| crystal | system | functional | remark | calculated change in the band gap on doping (between the host-like band edges) [eV] |
|---|---|---|---|---|
| InAs (F-43m) at a substitutional B doping level of 2.8×10²⁰ cm⁻³ (In-site dopant fraction x = 1.56%) | periodic impurity array (q = 0), undoped r2SCAN+rVV10 latt. params., w/o SOC | TASK on r²SCAN geometries | the same calculation in HSE06 missed its lab check | -0.084 |
| InAlP2 (space group P-4m2) in which Be replaces 3.12% of the In atoms (3.4×10²⁰ cm⁻³) | ordered alloy supercell, periodic charge-neutral doping, pristine r2SCAN lattice constants, SOC not included | TASK on r²SCAN geometries | the same calculation in HSE06 missed its lab check; the band edge that is followed isn't the host's outermost in this method | 0.001 |
| GaAs (F-43m) at a substitutional B doping level of 3.4×10²⁰ cm⁻³ (Ga-site dopant fraction x = 1.56%) | periodically doped with neutral impurities, r2SCAN cell parameters from before doping, excluding SOC | LAK on r²SCAN geometries | the same calculation in HSE06 missed its lab check | -0.078 |
| GaP (F-43m) at a substitutional Te doping level of 7.7×10²⁰ cm⁻³ (P-site dopant fraction x = 3.12%) | periodically doped with neutral impurities, r2SCAN cell parameters from before doping, excluding SOC | TASK on r²SCAN geometries | the same calculation in HSE06 missed its lab check | -0.060 |
| β-Ga2O3:As (C2/m, [As] = 6.3×10²⁰ cm⁻³, on 1.67% of Ga sites) | uncharged dopants in a regular array, each next to 6 oxygen atoms, r2SCAN lattice as before doping, mirror-only site symmetry, SOC ignored | TASK on r²SCAN geometries | not checked against measurements; another form is close in energy, and other methods may prefer it; other states lie between the host-like edges | 0.149 |
| Se-doped In2O3 (Ia-3, 4.17% of O sites substituted, 1.9×10²¹ cm⁻³) | periodically doped with neutral impurities, r2SCAN cell parameters from before doping, excluding SOC | TASK on r²SCAN geometries | the same calculation in HSE06 missed its lab check; other states lie between the host-like edges | 0.195 |
| α-phase Ga2O3 (space group R-3c) with 3.12% of the Ga atoms replaced by Ta (1.3×10²¹ cm⁻³) | dopants neutral and periodically arranged, cell fixed at undoped r2SCAN, Wyckoff site symmetry 1, no SOC | LAK on r²SCAN geometries | the same calculation in HSE06 missed its lab check; another form is close in energy, and other methods may prefer it | 0.097 |
| cubic SrTiO3 (Pm-3m) with Nb on 3.7% of the Ti sites (6.2×10²⁰ cm⁻³) | periodic array of neutral dopants, at the undoped r2SCAN lattice, no spin-orbit coupling | r2SCAN meta-GGA | the same calculation in HSE06 missed its lab check; forms that distort the whole host were lower | 0.052 |